Relaxed structures from a DFT study of interstitial N in a stack of amorphous Ta2O5 between TiN(001) electrodes with 5.2 more O per nm²

They can include metastable forms and reference structures, such as a clean host or a free molecule. Learned potentials proposed many of the starting structures, and made any amorphous part.

A periodic cell (N66O112Ta40Ti65), relaxed in r2SCAN:
283
Lattice="10.79 0 0 0 10.79 0 -1.1909 1.031 29.9205" pbc="T T T"
Ti 9.657 1.351 0.04
Ti 10.451 7.908 0.021
Ti 7.129 2.91 0.095
Ti 0.61 3.792 0.1
Ti 6.356 7.142 0.09
Ti 1.336 10.436 0.108
N 2.616 4.212 0.218
N 0.103 5.881 0.25
N 8.411 7.512 0.246
N 7.564 0.872 0.307
N 0.972 1.725 0.301
N 5.067 2.526 0.266
N 9.233 3.342 0.305
N 6.774 5.01 0.285
N 4.233 6.729 0.258
N 1.798 8.387 0.288
N 5.945 9.219 0.284
N 10.073 10.021 0.305
N 3.419 0.093 0.394
Ti 5.51 0.478 0.395
N 5.509 0.48 2.332
N 9.666 1.308 2.337
N 7.163 2.958 2.308
Ti 9.242 3.394 2.341
N 0.537 3.803 2.296
Ti 2.615 4.211 2.322
N 4.675 4.632 2.302
Ti 6.762 5.05 2.322
N 8.83 5.449 2.318
Ti 0.11 5.873 2.316
N 2.185 6.286 2.306
Ti 4.244 6.689 2.305
N 6.336 7.106 2.289
Ti 8.418 7.52 2.331
N 10.488 7.94 2.3
Ti 1.798 8.349 2.333
N 3.85 8.777 2.334
N 8.001 9.599 2.32
Ti 10.082 10.011 2.347
N 1.348 10.435 2.32
Ti 7.641 0.882 2.395
Ti 0.953 1.737 2.369
N 3.016 2.149 2.376
Ti 5.049 2.603 2.377
Ti 5.916 9.137 2.377
Ti 3.379 10.861 2.401
Ti 5.515 0.476 4.436
Ti 0.523 3.818 4.444
N 2.604 4.212 4.446
Ti 8.834 5.442 4.445
N 0.108 5.869 4.436
N 4.265 6.696 4.441
Ti 6.345 7.103 4.432
N 8.41 7.521 4.45
N 1.77 8.358 4.437
N 7.586 0.89 4.484
Ti 9.651 1.316 4.477
N 0.946 1.724 4.495
Ti 3.027 2.143 4.5
N 5.094 2.555 4.481
Ti 7.164 2.975 4.455
N 9.244 3.382 4.466
Ti 4.678 4.623 4.456
N 6.754 5.038 4.471
Ti 2.181 6.286 4.468
Ti 10.48 7.927 4.462
Ti 3.847 8.771 4.478
N 5.928 9.182 4.461
Ti 8.004 9.602 4.46
N 10.069 10.021 4.464
Ti 1.351 10.425 4.462
N 3.43 10.851 4.495
Ti 4.315 6.663 6.547
Ti 1.772 8.379 6.522
N 5.519 0.472 6.589
Ti 7.577 0.883 6.57
N 9.65 1.31 6.645
Ti 0.934 1.719 6.569
Ti 5.135 2.576 6.584
N 7.168 2.971 6.632
Ti 9.225 3.392 6.628
N 0.523 3.8 6.593
Ti 2.612 4.214 6.571
N 4.697 4.623 6.607
Ti 6.771 5.056 6.616
N 8.817 5.454 6.57
Ti 0.071 5.847 6.552
N 2.187 6.287 6.589
N 6.341 7.102 6.589
Ti 8.376 7.502 6.572
N 10.474 7.942 6.582
N 3.853 8.763 6.586
Ti 5.941 9.174 6.564
N 7.999 9.597 6.601
Ti 10.062 10.034 6.567
N 1.354 10.435 6.612
Ti 3.437 10.857 6.588
N 3.032 2.134 6.655
N 9.227 3.397 8.598
N 2.626 4.256 8.559
N 0.086 5.903 8.587
N 4.274 6.669 8.643
N 8.395 7.498 8.647
N 1.756 8.342 8.578
N 5.927 9.16 8.579
N 10.049 10.015 8.644
N 7.573 0.881 8.703
N 0.896 1.668 8.694
N 5.116 2.536 8.688
N 6.759 5.069 8.736
Ti 2.18 6.3 8.73
Ti -0.296 7.93 8.723
Ti 3.854 8.707 8.734
N 3.443 10.866 8.658
Ti 3.085 2.146 8.754
Ti 9.547 1.263 8.898
Ti 0.545 3.815 8.929
Ti 5.546 0.421 8.985
Ti 7.182 3.024 8.963
Ti 4.638 4.615 9.034
Ti 8.003 9.556 8.961
Ti 1.333 10.312 8.951
Ti 6.302 7.127 9.066
Ti 8.853 5.533 9.211
N 1.457 2.234 9.847
O 3.688 8.757 10.528
O 0.128 4.202 10.633
O 2.188 6.159 10.634
O -0.291 7.968 10.571
O 9.921 1.469 10.674
O 7.516 3.184 10.736
O 7.825 9.483 10.741
O 1.644 10.359 10.7
O 5.362 10.839 10.704
O 4.341 4.258 10.768
O 6.181 7.469 10.805
O 8.872 5.924 10.958
O 3.469 1.591 11.331
Ta 3.485 10.398 11.434
Ta 0.269 2.568 11.754
Ta 9.841 7.278 12.123
Ta 6.682 8.836 12.195
Ta 4.03 3.084 12.359
O 1.996 3.678 12.404
Ta 2.165 5.687 12.37
O 5.828 2.748 12.517
Ta 7.644 3.478 12.624
O 9.592 3.336 12.66
O 4.758 9.498 12.721
O 0.362 6.074 12.863
O 8.152 7.832 12.883
O 0.799 1.15 12.973
O 2.914 7.248 13.032
O -0.099 8.796 12.98
O 2.562 10.043 13.19
O 7.066 10.429 13.206
O 4.071 4.963 13.327
O 7.015 5.125 13.253
O 5.643 7.56 13.616
Ta 0.632 10.248 13.894
O 3.799 2.104 14.09
O 7.747 2.304 14.11
O 9.529 10.829 14.092
Ta 3.741 8.578 14.165
Ta 5.593 5.797 14.446
Ta 7.86 0.508 14.704
O 1.711 8.527 14.933
O 5.637 4.005 15.386
O 4.194 6.898 15.456
O 4.248 9.768 15.563
O 5.999 1.053 15.741
Ta 4.586 2.477 15.713
O 7.26 9.682 15.749
O 7.027 6.337 15.797
O 9.734 7.956 15.786
O 0.596 10.616 15.774
O 3.107 3.563 16.236
O 0.992 5.823 16.214
Ta 0.834 7.654 16.448
O 8.896 1.06 16.505
Ta 7.976 8.076 16.493
O 0.568 2.768 16.61
Ta 0.098 1.09 17.113
Ta 5.371 10.319 17.075
O 5.756 8.406 17.232
Ta 1.766 4.332 17.328
O 2.532 8.028 17.326
O 4.173 1.364 17.371
O 7.623 3.316 17.471
O 5.303 5.459 17.543
Ta 4.142 7.025 17.543
Ta 7.108 5.133 17.7
O 8.404 6.551 17.852
O 8.528 8.998 18.003
O 2.887 5.614 18.057
O 6.744 11.152 18.224
O 1.552 11.277 18.185
Ta 8.078 1.657 18.313
O 0.116 7.799 18.255
O 4.098 10.091 18.624
O 9.883 1.253 18.768
O 2.473 2.977 18.771
O 0.442 4.431 18.782
Ta 3.1 1.099 19.147
O 4.563 7.553 19.272
Ta 9.348 7.772 19.373
O 7.028 5.122 19.522
O 7.972 2.407 20.07
O 7.393 7.955 20.156
Ta 1.174 3.624 20.316
Ta 3.633 8.847 20.325
O 4.642 1.304 20.352
O 9.207 6.281 20.464
O 2.509 10.419 20.644
O 1.852 1.83 20.756
O 9.643 9.067 20.789
O 2.38 4.808 20.978
O 2.725 7.484 21.148
O 7.063 10.63 21.138
O -0.481 3.43 21.241
Ta 7.215 6.285 21.169
O 5.334 5.977 21.381
O 4.812 9.287 21.638
Ta 8.48 3.075 21.803
Ta 8.072 9.226 21.838
Ta 5.613 0.874 21.973
O 7.911 4.77 22.225
Ta 3.573 5.914 22.169
O 6.665 2.306 22.334
Ta 2.045 11.524 22.442
O 7.448 7.59 22.627
O 3.959 1.441 22.923
O 0.389 11.049 23.075
O 3.983 4.337 23.151
O 1.816 5.951 23.231
O 9.125 2.148 23.318
O 1.786 2.436 23.327
O 8.77 10.098 23.33
O 4.212 7.284 23.392
O 2.822 9.965 23.442
O 5.807 10.418 23.549
Ta 4.431 9.132 23.776
Ta 3.329 2.955 24.349
Ta 9.672 11.473 24.398
Ta 1.38 5.896 24.973
O 0.449 7.619 25.012
O 5.149 3.046 25.286
O 2.432 4.249 25.353
O -0.265 5.039 25.446
O 0.272 1.36 25.572
O 4.597 8.751 25.622
O 3.001 1.46 25.674
O 8.33 1.213 25.765
O 7.856 4.254 25.867
O 9.559 9.983 25.867
O 5.487 5.924 25.971
O 2.648 6.871 26.027
O 1.322 9.83 26.315
Ta 6.075 4.178 26.368
O 9.21 7.199 26.429
Ta -0.075 8.56 26.531
Ta 9.157 5.409 26.727
Ta 4.332 7.192 26.737
Ta 1.665 11.669 26.817
Ta 8.788 11.185 27.414
O 1.882 2.512 28.047
O 0.791 7.615 28.047
O 5.842 3.728 28.136
O 3.693 5.855 28.13
O 7.625 5.987 28.062
O 7.074 10.701 28.112
O -0.078 11.455 28.141
O 8.546 2.184 28.2
O -0.641 4.815 28.185
O 5.045 8.146 28.198
O 9.359 9.246 28.158
O 2.718 10.539 28.193
Ti 1.85 3.057 29.72
Ti 7.611 6.382 29.769
Ti 1.003 7.396 29.809
Ti 2.684 9.921 29.827
Ti 3.476 5.654 29.859
Ti 6.78 10.655 29.912

A periodic cell (N66O112Ta40Ti65), relaxed in r2SCAN:
283
Lattice="10.79 0 0 0 10.79 0 -1.1909 1.031 29.9205" pbc="T T T"
Ti 9.656 1.351 0.039
Ti 10.451 7.908 0.021
Ti 7.128 2.91 0.094
Ti 0.609 3.791 0.099
Ti 6.355 7.141 0.088
Ti 1.335 10.436 0.108
N 2.615 4.211 0.217
N 0.103 5.881 0.249
N 8.409 7.511 0.245
N 7.563 0.871 0.306
N 0.971 1.724 0.3
N 5.066 2.525 0.265
N 9.232 3.342 0.304
N 6.773 5.01 0.284
N 4.232 6.728 0.257
N 1.798 8.386 0.287
N 5.944 9.219 0.283
N 10.072 10.02 0.305
N 3.418 0.092 0.393
Ti 5.509 0.478 0.394
N 5.508 0.479 2.331
N 9.665 1.308 2.336
N 7.162 2.958 2.307
Ti 9.241 3.393 2.34
N 0.536 3.802 2.295
Ti 2.614 4.211 2.321
N 4.674 4.631 2.301
Ti 6.762 5.05 2.321
N 8.829 5.448 2.317
Ti 0.109 5.873 2.315
N 2.185 6.285 2.305
Ti 4.243 6.688 2.304
N 6.335 7.105 2.288
Ti 8.417 7.519 2.33
N 10.488 7.939 2.299
Ti 1.798 8.349 2.332
N 3.849 8.777 2.333
N 8.001 9.598 2.319
Ti 10.082 10.01 2.346
N 1.347 10.434 2.319
Ti 7.64 0.882 2.394
Ti 0.953 1.737 2.368
N 3.015 2.148 2.375
Ti 5.049 2.602 2.376
Ti 5.916 9.136 2.376
Ti 3.378 10.86 2.4
Ti 5.515 0.475 4.435
Ti 0.523 3.817 4.443
N 2.604 4.212 4.445
Ti 8.834 5.442 4.444
N 0.108 5.868 4.435
N 4.265 6.696 4.44
Ti 6.345 7.102 4.431
N 8.41 7.52 4.449
N 1.769 8.357 4.436
N 7.586 0.89 4.482
Ti 9.651 1.316 4.476
N 0.946 1.724 4.494
Ti 3.027 2.142 4.499
N 5.094 2.555 4.48
Ti 7.163 2.974 4.454
N 9.243 3.381 4.465
Ti 4.678 4.622 4.455
N 6.753 5.037 4.469
Ti 2.18 6.285 4.467
Ti 10.479 7.927 4.461
Ti 3.847 8.771 4.478
N 5.928 9.182 4.46
Ti 8.003 9.602 4.459
N 10.068 10.021 4.463
Ti 1.351 10.424 4.461
N 3.429 10.85 4.494
Ti 4.315 6.663 6.546
Ti 1.772 8.378 6.521
N 5.518 0.472 6.588
Ti 7.577 0.882 6.569
N 9.65 1.309 6.644
Ti 0.933 1.718 6.568
Ti 5.135 2.575 6.583
N 7.168 2.971 6.631
Ti 9.225 3.391 6.627
N 0.523 3.799 6.592
Ti 2.612 4.213 6.57
N 4.697 4.623 6.606
Ti 6.771 5.056 6.615
N 8.817 5.454 6.57
Ti 0.071 5.846 6.551
N 2.187 6.286 6.588
N 6.341 7.101 6.588
Ti 8.376 7.501 6.571
N 10.474 7.941 6.581
N 3.853 8.763 6.585
Ti 5.94 9.174 6.563
N 7.999 9.597 6.6
Ti 10.062 10.034 6.566
N 1.354 10.434 6.612
Ti 3.437 10.857 6.587
N 3.032 2.133 6.654
N 9.229 3.395 8.598
N 2.626 4.255 8.558
N 0.087 5.901 8.586
N 4.274 6.668 8.642
N 8.396 7.497 8.646
N 1.756 8.342 8.577
N 5.927 9.16 8.579
N 10.049 10.014 8.643
N 7.573 0.88 8.702
N 0.896 1.667 8.693
N 5.117 2.535 8.687
N 6.759 5.067 8.734
Ti 2.18 6.299 8.729
Ti -0.296 7.93 8.722
Ti 3.854 8.706 8.732
N 3.443 10.865 8.657
Ti 3.085 2.145 8.754
Ti 9.547 1.263 8.899
Ti 0.544 3.814 8.929
Ti 5.546 0.421 8.984
Ti 7.182 3.023 8.962
Ti 4.638 4.614 9.032
Ti 8.003 9.555 8.96
Ti 1.333 10.312 8.951
Ti 6.302 7.126 9.065
Ti 8.853 5.532 9.208
N 1.457 2.232 9.847
O 3.69 8.755 10.526
O 0.13 4.201 10.634
O 2.19 6.158 10.632
O -0.291 7.968 10.57
O 9.922 1.466 10.674
O 7.518 3.183 10.734
O 7.823 9.481 10.74
O 1.646 10.357 10.7
O 5.362 10.841 10.703
O 4.343 4.257 10.767
O 6.183 7.464 10.805
O 8.875 5.922 10.955
O 3.47 1.589 11.329
Ta 3.486 10.396 11.433
Ta 0.273 2.564 11.752
Ta 9.845 7.274 12.122
Ta 6.684 8.83 12.194
Ta 4.033 3.082 12.356
O 1.999 3.675 12.402
Ta 2.168 5.684 12.368
O 5.831 2.744 12.514
Ta 7.647 3.474 12.623
O 9.594 3.333 12.658
O 4.76 9.493 12.718
O 0.365 6.069 12.861
O 8.156 7.827 12.881
O 0.801 1.147 12.972
O 2.916 7.244 13.031
O -0.095 8.791 12.98
O 2.565 10.039 13.189
O 7.067 10.422 13.207
O 4.074 4.96 13.326
O 7.019 5.122 13.252
O 5.646 7.556 13.616
Ta 0.635 10.244 13.893
O 3.803 2.1 14.087
O 7.749 2.299 14.107
O 9.532 10.824 14.09
Ta 3.744 8.573 14.163
Ta 5.597 5.793 14.446
Ta 7.863 11.293 14.703
O 1.714 8.525 14.934
O 5.64 4 15.384
O 4.197 6.893 15.455
O 4.253 9.763 15.561
O 6.003 1.049 15.74
Ta 4.589 2.472 15.711
O 7.032 6.332 15.796
O 9.738 7.953 15.787
O 7.263 9.678 15.751
O 0.598 10.614 15.773
O 3.11 3.558 16.234
O 0.995 5.82 16.214
Ta 0.838 7.651 16.449
O 8.899 1.056 16.504
Ta 7.979 8.072 16.494
O 0.571 2.765 16.607
Ta 0.1 1.088 17.111
Ta 5.374 10.315 17.074
O 5.759 8.402 17.232
Ta 1.769 4.327 17.326
O 2.537 8.023 17.326
O 4.174 1.357 17.369
O 7.627 3.312 17.472
O 5.309 5.453 17.542
Ta 4.147 7.02 17.542
Ta 7.113 5.129 17.703
O 8.408 6.548 17.853
O 8.531 8.995 18.004
O 2.892 5.609 18.055
O 6.747 11.148 18.224
O 1.553 11.271 18.183
Ta 8.081 1.653 18.313
O 0.119 7.797 18.256
O 4.1 10.087 18.624
O 9.886 1.252 18.767
O 2.474 2.972 18.77
O 0.444 4.428 18.779
Ta 3.101 1.094 19.146
O 4.567 7.547 19.271
Ta 9.351 7.77 19.375
O 7.03 5.119 19.524
O 7.972 2.401 20.07
O 7.395 7.953 20.155
Ta 1.173 3.619 20.313
Ta 3.633 8.841 20.322
O 4.642 1.302 20.351
O 9.208 6.28 20.466
O 2.512 10.415 20.643
O 1.848 1.823 20.752
O 9.643 9.066 20.79
O 2.38 4.802 20.975
O 2.722 7.478 21.142
O 7.06 10.628 21.139
O -0.482 3.429 21.239
Ta 7.215 6.284 21.17
O 5.334 5.974 21.381
O 4.811 9.275 21.638
Ta 8.48 3.074 21.802
Ta 8.07 9.224 21.837
Ta 5.612 0.875 21.974
O 7.911 4.77 22.226
Ta 3.571 5.911 22.166
O 6.663 2.308 22.333
Ta 2.043 11.521 22.44
O 7.446 7.589 22.628
O 3.957 1.44 22.921
O 3.981 4.336 23.149
O 0.387 11.047 23.074
O 1.811 5.948 23.226
O 9.124 2.146 23.316
O 1.783 2.434 23.324
O 8.767 10.097 23.33
O 4.206 7.28 23.391
O 2.819 9.962 23.44
O 5.802 10.416 23.546
Ta 4.427 9.128 23.773
Ta 3.325 2.954 24.348
Ta 9.67 11.471 24.398
Ta 1.376 5.895 24.968
O 0.446 7.619 25.01
O 5.145 3.046 25.285
O 2.426 4.247 25.349
O -0.268 5.039 25.444
O 0.271 1.359 25.57
O 4.595 8.748 25.619
O 2.999 1.459 25.672
O 8.329 1.212 25.764
O 7.853 4.254 25.866
O 9.558 9.982 25.867
O 5.484 5.923 25.971
O 2.645 6.869 26.023
O 1.321 9.829 26.314
Ta 6.072 4.177 26.367
O 9.209 7.198 26.428
Ta -0.076 8.559 26.529
Ta 9.154 5.409 26.726
Ta 4.328 7.19 26.735
Ta 1.663 11.668 26.816
Ta 8.788 11.184 27.414
O 1.881 2.512 28.045
O 0.791 7.614 28.045
O 5.84 3.728 28.136
O 3.688 5.853 28.128
O 7.623 5.987 28.061
O 7.074 10.701 28.112
O -0.078 11.455 28.141
O 8.545 2.184 28.199
O -0.643 4.815 28.183
O 5.041 8.145 28.196
O 9.359 9.245 28.158
O 2.717 10.538 28.191
Ti 1.849 3.056 29.718
Ti 7.61 6.382 29.768
Ti 1.003 7.396 29.808
Ti 2.683 9.921 29.825
Ti 3.475 5.653 29.858
Ti 6.78 10.654 29.911

A periodic cell (N66O112Ta40Ti65), relaxed in r2SCAN:
283
Lattice="10.79 0 0 0 10.79 0 -1.1909 1.031 29.9205" pbc="T T T"
Ti 9.637 1.384 0.033
Ti 10.437 7.943 0.015
Ti 7.11 2.947 0.097
Ti 0.59 3.826 0.099
Ti 6.333 7.174 0.09
Ti 1.315 10.467 0.102
N 2.599 4.248 0.226
N 7.549 0.906 0.302
N 0.954 1.761 0.294
N 5.05 2.561 0.268
N 9.214 3.38 0.306
N 6.755 5.044 0.294
N 0.083 5.914 0.254
N 4.219 6.764 0.261
N 8.392 7.548 0.25
N 1.778 8.42 0.286
N 5.929 9.252 0.282
N 10.055 10.052 0.301
N 3.402 0.131 0.39
Ti 5.494 0.514 0.395
N 5.492 0.517 2.334
N 9.645 1.346 2.326
N 7.14 2.997 2.313
Ti 9.218 3.43 2.345
N 0.514 3.84 2.297
Ti 2.597 4.247 2.323
N 4.657 4.667 2.315
Ti 6.742 5.082 2.333
N 8.809 5.487 2.331
Ti 0.086 5.914 2.321
N 2.166 6.322 2.305
Ti 4.225 6.725 2.312
N 6.318 7.142 2.297
Ti 8.401 7.553 2.327
N 10.466 7.976 2.302
Ti 1.776 8.388 2.33
N 3.832 8.815 2.331
N 7.981 9.636 2.321
Ti 10.059 10.047 2.347
N 1.328 10.471 2.311
Ti 3.363 0.108 2.393
Ti 7.616 0.925 2.383
Ti 0.934 1.769 2.357
N 2.998 2.185 2.383
Ti 5.033 2.638 2.379
Ti 5.903 9.18 2.378
Ti 5.506 0.516 4.429
Ti 0.499 3.847 4.45
N 2.583 4.256 4.437
N 0.086 5.909 4.436
N 4.245 6.738 4.446
Ti 6.33 7.157 4.438
N 1.746 8.4 4.431
Ti 1.326 10.474 4.448
N 7.568 0.931 4.495
Ti 9.622 1.357 4.459
N 0.917 1.763 4.462
Ti 3.004 2.186 4.523
N 5.079 2.596 4.49
Ti 7.151 3.001 4.458
N 9.22 3.423 4.479
Ti 4.655 4.671 4.47
N 6.729 5.075 4.495
Ti 8.81 5.486 4.46
Ti 2.157 6.321 4.464
N 8.388 7.566 4.459
Ti 10.449 7.971 4.466
Ti 3.832 8.807 4.476
N 5.908 9.224 4.466
Ti 7.981 9.649 4.457
N 10.045 10.065 4.463
N 3.411 10.889 4.476
Ti 0.048 5.897 6.534
Ti 1.737 8.424 6.514
N 5.498 0.515 6.592
Ti 7.583 0.936 6.643
N 9.625 1.359 6.624
Ti 0.871 1.742 6.558
N 2.999 2.174 6.636
Ti 5.129 2.598 6.608
N 7.154 3.007 6.649
Ti 9.193 3.424 6.638
N 0.498 3.838 6.589
Ti 2.579 4.262 6.551
N 4.659 4.661 6.649
Ti 6.743 5.088 6.605
N 8.796 5.501 6.602
N 2.159 6.329 6.574
Ti 4.283 6.722 6.555
N 6.317 7.152 6.594
Ti 8.351 7.561 6.609
N 10.448 7.997 6.59
N 3.829 8.808 6.576
Ti 5.928 9.233 6.566
N 7.979 9.652 6.604
Ti 10.032 10.097 6.565
N 1.326 10.481 6.583
Ti 3.41 10.885 6.557
N 1.727 8.415 8.548
N 0.942 1.757 8.621
Ti 2.991 2.153 8.624
N 2.568 4.246 8.586
N 0.081 5.918 8.604
N 4.249 6.722 8.631
N 8.378 7.582 8.646
N 5.9 9.22 8.604
N 3.41 10.897 8.621
N 7.567 0.911 8.703
N 5.057 2.551 8.676
N 9.25 3.465 8.662
N 6.784 5.135 8.726
Ti 2.125 6.342 8.749
Ti -0.296 8.045 8.727
Ti 3.78 8.776 8.704
N 10.048 10.108 8.682
Ti 0.556 3.846 8.854
Ti 4.601 4.665 8.923
Ti 5.487 0.471 8.988
Ti 7.994 9.664 9.026
Ti 1.329 10.475 8.96
Ti 9.705 1.374 9.109
Ti 7.158 3.039 9.078
Ti 8.946 5.583 9.111
Ti 6.257 7.257 9.066
N 6.26 4.674 9.947
O 3.637 8.822 10.517
O 0.716 3.783 10.639
O 2.058 6.395 10.56
O -0.317 8.009 10.562
O 1.617 10.42 10.702
O 5.225 11.031 10.721
O 10.204 1.494 10.838
O 7.805 2.703 10.794
O 6.146 7.527 10.815
O 7.778 9.53 10.779
O 9.043 5.787 10.879
O 3.688 4.461 11.046
O 3.163 1.663 11.26
Ta 3.455 10.414 11.459
Ta 0.324 2.608 12.148
Ta 9.949 7.169 12.091
O 5.731 2.885 12.238
Ta 2.361 5.599 12.199
Ta 6.731 8.722 12.272
Ta 3.9 3.036 12.364
Ta 7.6 3.383 12.537
O 0.495 5.981 12.715
O 4.779 9.434 12.687
O 9.615 3.439 12.791
O 8.233 7.688 12.831
O 1.94 3.671 12.862
O 3.034 7.138 12.969
O -0.05 8.697 13.008
O 0.829 1.095 13.205
O 7.024 5.056 13.241
O 2.573 9.984 13.208
O 7.09 10.319 13.256
O 4.19 4.886 13.479
O 5.714 7.513 13.661
O 7.659 2.168 13.943
Ta 0.664 10.1 13.981
O 3.952 1.998 14.066
O 9.559 10.726 14.14
Ta 3.794 8.497 14.15
Ta 5.644 5.688 14.448
Ta 7.886 11.215 14.729
O 1.778 8.425 14.91
O 5.755 3.927 15.466
O 4.244 6.871 15.467
O 4.308 9.707 15.541
Ta 4.654 2.423 15.724
O 6.067 0.992 15.764
O 9.768 7.877 15.787
O 7.298 9.613 15.77
O 7.107 6.265 15.857
O 0.558 10.364 15.894
O 3.145 3.491 16.184
O 1 5.77 16.228
O 8.915 1.031 16.496
Ta 0.866 7.602 16.463
Ta 8.023 8.001 16.515
O 0.631 2.636 16.588
Ta 0.126 0.977 17.132
Ta 5.411 10.249 17.073
Ta 1.797 4.254 17.283
O 2.561 7.977 17.329
O 5.793 8.351 17.251
O 4.219 1.317 17.366
O 7.679 3.271 17.498
Ta 4.171 6.962 17.53
O 5.339 5.406 17.569
Ta 7.148 5.088 17.698
O 8.452 6.508 17.895
O 2.916 5.538 18.009
O 8.582 8.953 18.012
O 6.775 11.099 18.233
O 1.596 11.221 18.201
Ta 8.108 1.601 18.321
O 0.158 7.739 18.27
O 4.134 10.05 18.625
O 0.467 4.352 18.734
O 9.911 1.164 18.771
O 2.519 2.932 18.751
Ta 3.148 1.067 19.146
O 4.569 7.502 19.267
Ta 9.389 7.734 19.39
O 7.061 5.093 19.534
O 8.011 2.356 20.076
O 7.423 7.927 20.158
O 4.68 1.287 20.35
Ta 1.202 3.593 20.29
Ta 3.664 8.809 20.318
O 9.238 6.257 20.497
O 1.88 1.805 20.747
O 2.56 10.398 20.653
O 9.665 9.044 20.801
O 2.395 4.791 20.951
O 2.728 7.463 21.144
O 7.071 10.604 21.14
O -0.451 3.416 21.221
Ta 7.232 6.256 21.165
O 5.346 5.958 21.388
O 4.843 9.222 21.641
Ta 8.513 3.062 21.794
Ta 8.085 9.198 21.835
Ta 5.642 0.866 21.98
O 7.931 4.749 22.232
Ta 3.579 5.898 22.157
O 6.695 2.294 22.337
Ta 2.071 11.504 22.436
O 7.459 7.571 22.63
O 3.974 1.428 22.917
O 3.984 4.319 23.14
O 0.412 11.03 23.077
O 1.812 5.932 23.22
O 9.157 2.141 23.308
O 1.797 2.418 23.319
O 8.781 10.088 23.325
O 4.206 7.254 23.4
O 2.845 9.946 23.438
O 5.817 10.405 23.544
Ta 4.45 9.106 23.761
Ta 3.33 2.949 24.343
Ta 9.691 11.459 24.382
Ta 1.384 5.895 24.963
O 0.458 7.625 25.011
O 5.15 3.04 25.283
O 2.432 4.247 25.344
O -0.264 5.051 25.451
O 0.279 1.365 25.563
O 4.62 8.741 25.613
O 8.34 1.224 25.75
O 3.007 1.461 25.678
O 7.854 4.27 25.871
O 9.561 9.992 25.865
O 5.478 5.921 25.976
O 2.652 6.873 26.02
O 1.322 9.84 26.319
Ta 6.07 4.177 26.364
O 9.203 7.218 26.413
Ta -0.074 8.569 26.524
Ta 9.152 5.43 26.72
Ta 4.33 7.199 26.735
Ta 1.662 11.683 26.815
Ta 8.78 11.209 27.401
O 1.871 2.539 28.039
O 5.829 3.756 28.138
O 3.676 5.875 28.138
O 7.622 6.024 28.062
O 0.779 7.631 28.05
O 7.063 10.729 28.105
O -0.091 11.481 28.135
O 8.531 2.208 28.192
O -0.651 4.846 28.187
O 5.031 8.163 28.2
O 9.346 9.267 28.155
O 2.706 10.561 28.199
Ti 1.834 3.088 29.708
Ti 7.596 6.415 29.766
Ti 0.987 7.426 29.815
Ti 2.668 9.951 29.834
Ti 3.461 5.687 29.865
Ti 6.765 10.686 29.901
